DFT results

formula	system	functional	remark	Sm dopant solution energy vs. bixbyite Sm2O3 taken in and monoclinic HfO2 expelled [eV per Sm]	Δ(E_vac,near − E_vac,far) on doping (faces near to and far from the dopants) [eV]
a free-standing (100) film of 6 cation layers cut from polar orthorhombic (Pca21) HfO2	polar axis c, 1×2 cell, bare, doped with 2 Sm for Hf and 1 O vacancy per 51 Å² cell, dopants in the second cation layer	r2SCAN on r2SCAN+rVV10 geometries	not checked against measurements	0.643	-0.66